[RPBE//r²SCAN+rVV10] clean Co(0001), reaction AlCl3 → AlCl2* + Cl* (dissociative adsorption), cell cross-section 0.84 nm² parallel to the surface (remark: not checked against measurements; other bonds change too): reaction energy from separated reactants to product = -0.86 eV
[HSE] alpha-alumina (R-3c), zirconium at the aluminum position complexed with germanium at the aluminum position, charge +1, spin 1/2, about C3 symmetry, nucleus: Al with 6 O at 1.82 to 2.03 Å, 3.76 Å from the atom with the most spin, mean of 3 alike (remark: this charge is never the stable one; the isotropic part lacks core polarization): smallest-magnitude principal value of the ²⁷Al hyperfine tensor = 6.91 MHz, intermediate-magnitude principal component of A(²⁷Al) = 7.33 MHz, largest-magnitude principal value of the ²⁷Al hyperfine tensor = 9.90 MHz
[r²SCAN ΔSCF on r²SCAN+rVV10 geometries] bare C54-TiSi2(001), surface Si atom (bonded to Si and 4 Ti, and to Ga of the adsorbate; level with the adsorbate-free surface's top heavy atom) beside reacted GaCl3 (split into Ga (on Si) and 3 × Cl (on Ti)), coverage 0.64 per nm² (remark: its lab check passed, but had no case like this; the thin slab distorts; the surface is metastable, as it has a lower form; other products may be lower): BE(Si 2p3/2) relative to the Fermi edge with single-line experimental calibration = 99.08 eV, ΔEB(Si 2p3/2) relative to the substrate line = 0.11 eV, Si 2p3/2 BE shift from the substrate line (initial-state part only) = 0.28 eV, final-state (screening) contribution to the Si 2p3/2 binding energy shift from the substrate line = -0.17 eV
[vdW-DF2] dimethylamine (DMA) on clean Cu(110), associative (non-dissociative) adsorption at 0.93 nm⁻²: min. d(N–Cu), adsorbate N to surface Cu = 2.16 Å
[rev-vdW-DF2] solid Os(C17H29)(CO)2H (C17H29 has SMILES CC(C)c1c[c-](C(C)C)c(C(C)C)c1C(C)C), molecular crystal, SG C2/c, 4 f.u./primitive cell, hypothetical packing from the Ru analog, disordered structure modeled as ordered (remark: this method missed its lab check on differences between like compounds): ΔZPVE (solid → vapor) = -3.4 kJ/mol
[r²SCAN on r²SCAN+rVV10 geometries] unterminated 4H-SiC(11-20) surface, surface C atom (bonded to 3 Si, and to C of the adsorbate; 0.1 Å above the adsorbate-free surface's top heavy atom) beside intact adsorbed pyridine, surface concentration Γ = 0.93 nm⁻²: Bader charge on C in the ground state = -2.06 e, final-state partial charge on C from Bader analysis, including the charge of the core hole = -1.99 e
[ωB97X-D3(BJ)] gas-phase proton-transfer reaction SiH(CH3)2(OCH3) + CH3OH → SiH(CH3)(OCH3)2 + CH4: entropy change of the reaction at 298 K and 1 bar = -25.5 J/(mol K), zero-point energy correction to the reaction enthalpy = -0.9 kJ/mol
[r²SCAN] amorphous InGaO_x (In/Ga = 2/1), Ga atom (neighbours O at 1.83, 1.91 and 1.92 Å; H at 1.53 Å; nearest metal Ga at 3.16 Å; 1.53 Å from the defect) at an O vacancy with one H 4.1 Å away (charge -1; as H on metal; the missing O was bonded to 1 In and 2 Ga; the metals nearest to the vacant site are In at 1.6 Å, In at 1.6 Å, In at 2.9 Å, In at 3.2 Å and Ga at 3.5 Å) (remark: such values missed their lab check; a learned potential made the glass; metals trap two of the electrons, and in HSE06 such forms are almost never as stable as charge +1): ⁷¹Ga quadrupole coupling constant (C_Q) = -34.5 MHz, EFG asymmetry parameter η = 0.23
[RPBE//rev-vdW-DF2] SiH4* dissociation to SiH3* and H* on the Ni/Si-terminated NiSi(111) surface at a preadsorbed CH2CHCH2 coverage of 1.7 nm⁻², 1.16 nm² of surface per periodic cell (remark: it binds differently on the clean surface; the clean surface's value is doubtful): difference in gas-referenced transition-state energy between the covered and clean surfaces (covered − clean) = 0.00 eV
[transition-state theory with Eckart tunneling on ωB97M-V//ωB97X-D3(BJ)] gas-phase protolysis of the titanium complex Ti(CH3CH(CH3)O)4 by HCOOH to give Ti(CH3CH(CH3)O)3(HCOO) + CH3CH(CH3)OH (remark: this method missed its lab check on rates; overstated, as the saddle lies below the reactants): log10(k∞/cm³ molecule⁻¹ s⁻¹) at 100 °C = -9.5, log10(k∞/cm³ molecule⁻¹ s⁻¹) at 200 °C = -9.5, log10(k∞/cm³ molecule⁻¹ s⁻¹) at 300 °C = -10.0, log10(k∞/cm³ molecule⁻¹ s⁻¹) at 400 °C = -10.6
[GGA-PBEsol] zirconium silicate (I41/amd), gallium interstitial, minimum-energy geometry along the jump path (remark: not checked against measurements): algebraically smallest eigenvalue of Pij, the elastic dipole tensor, in the +3 charge state with EF at the valence-band edge (positive if the crystal expands) = 10.9 eV, intermediate principal value of the elastic dipole tensor (positive = expansive) for charge state +3, Fermi level at the VBM = 12.8 eV, P1 in the +3 charge state for EF = Ev (elastic dipole principal values ordered P1 ≥ P2 ≥ P3, positive for dilatation of the crystal) = 20.0 eV
[r²SCAN+rVV10//rev-vdW-DF2] dissociation of adsorbed CHCC into adsorbed CCC and H on the Co/Si-terminated CoSi2(110) surface (remark: the same calculation in rev-vdW-DF2 missed its lab check): activation energy (Ea) relative to the adsorbed reactant state = 1.52 eV
[r²SCAN+rVV10] non-polar orthorhombic (Pbcn) Hf0.5Zr0.5O2 with Mg on 6.25% of the cation sites and Ta on 12.5% of the cation sites, stress-free, one quasi-random Hf13Zr13Ta4Mg2O64 cell: effective coordination number of Ta = 5.7, mean bond distance of Ta to its bonded neighbours = 1.986 Å, effective coordination number of Hf = 5.8, mean bond distance of Hf to its bonded neighbours = 2.076 Å, effective coordination number of Zr = 5.6, mean bond distance of Zr to its bonded neighbours = 2.087 Å
[r²SCAN] interstitially incorporated Ir in amorphous Zr2Al2O7, charge -1, Fermi level at the gap centre, ⟨lowest-energy site⟩ averaged over the simulation cells (remark: not checked against measurements; a learned potential made the glass): E_sol (ref. bulk Ir) = 4.45 eV, E_sol vs. isolated Ir atom = -2.65 eV
[r²SCAN on HSE06 geometries] germanium, substitutional tungsten, at the measured lattice, charge 0, spin 1, about Td symmetry, nucleus: W with 4 Ge at 2.48 Å, part of the defect and with the most spin (remark: transition-metal guests' couplings missed their lab check; the orbital term is left out, and may be large; the isotropic part lacks core polarization; in a test radical the isotropic part was over 25% off the all-electron value): axial hyperfine parameter b for ¹⁸³W (with A∥ = a + 2b) = 0.00 MHz
[r²SCAN on HSE06 geometries] α-quartz GeO2 (P3121), Y on Ge's site, charge 0, spin 1/2, about C1 symmetry, nucleus: Ge with 4 O at 1.73 to 1.74 Å, 4.43 Å from the atom with the most spin (remark: a lower, rearranged state exists): ⁷³Ge quadrupolar coupling constant = 7.37 MHz, spin-up minus spin-down electron count in the atom's Voronoi cell = 0.000 electrons